First-principles data

formula & case & functional & remark & log10 of the uptake rate on Mo(110) over that on AlN (150 °C) & log10 of the uptake rate on Mo(110) over that on AlN (250 °C) & log10 of the uptake rate on Mo(110) over that on AlN (350 °C) \\
\hline
adsorbate-free Mo(110) paired with AlN(0001) bearing one NH₂ or NH₃ on each surface Al atom in a 3:1 ratio & initial uptake of bis(tert-butylimido)bis(dimethylamido)molybdenum with no inhibitor, precursor pressure at the surface 10 Pa & transition-state theory on rev-vdW-DF2//r²SCAN+rVV10 (no better than guessing on published processes) & this method missed its lab check on sticking probabilities; first steps on ideal surfaces, not a film's selectivity; this approach missed its lab check on selectivity; uptake on AlN may be too low; uptake on Mo(110) may be too high & 16.7 & 15.3 & 14.3 \\